Computed values

| crystal | space group | system | functional | remark | work function Φ [eV] |
|---|---|---|---|---|---|
| cubic IrRh<sub>3</sub> | Pm-3m, No. 221 | (111) slab, 6.6 Å thick film | DFT (PBEsol) | - | 5.27 |
| Ba<sub>3</sub>Pd<sub>3</sub>Cu | - | slab cut parallel to the (001) plane, ~15 Å thick, indexed on the ordered crystal's axes, outermost Pd replaced by Au | vdW-DF-cx | - | 1.49 |
| Ca4ZrPd5 | - | (110) film, about 10 Å thick ({110} on the underlying cubic axes), with Cd for the outermost Ca | hybrid DFT (HSE06) | - | 3.98 |
| Fe<sub>8</sub>N | - | slab cut parallel to the (101) plane, ≈8-Å-thick layer | DFT (PBEsol) | - | 4.96 |
| Sc2ZnN | Cmcm | (001) surface, 13.3 Å film | DFT (r2SCAN) | - | 3.54 |
| VPd | P4/nmm | (001) surface, 5.9 Å film | r2SCAN+D3(BJ)+SOC | - | 4.83 |
| trigonal ordered Sr<sub>0.5</sub>Ca<sub>0.5</sub>AuGa | P-3m1, No. 164 | (11-20) slab, 9.1 Å thick film | HISS | - | 3.36 |
| Sc4Ni5Zn | P4/mmm | (110) surface, 6.6 Å film | HSEsol | - | 3.84 |
| orthorhombic hafnium monoboride | Cmcm, No. 63 | (100) slab, 10.5 Å thick film | DFT (PBEsol) | - | 3.78 |
| cubic IrRhAl<sub>2</sub> | Fm-3m, No. 225 | (110) slab, 10.5 Å thick film | DFT (PBEsol) | - | 5.06 |
| ZrTi<sub>2</sub>Sn<sub>2</sub>S<sub>10</sub> | - | S-site Bi (Bi<sub>S</sub>) (next to 3 Ti) in a sheet, 1/30 substitution | DFT (r2SCAN) | doubtful | 5.52 |
| hexagonal Ti<sub>6</sub>AuAs<sub>2</sub> | P-62m, No. 189 | (10-10) slab, 6.1 Å thick film | r2SCAN+D3(BJ)-ATM+SOC | - | 4.02 |
| tetragonal Co<sub>2</sub>AlSi | P4/mmm, No. 123 | (110) slab, 11.4 Å thick film | DFT (r2SCAN) | - | 4.95 |
| TaSi2C3 | I-4m2 | (100) surface, 7.9 Å film | DFT (r2SCAN) | - | 4.42 |
| tetragonal Sc<sub>5</sub>Ru<sub>4</sub>In | P4/mmm, No. 123 | (110) slab, 6.8 Å thick film | DFT (PBEsol) | - | 4.22 |
| MnIr2Al4 | - | (0001) film, about 13 Å thick (on the ordered crystal's own axes), with In for the outermost Al | hybrid DFT (HSE06) | doubtful | 3.83 |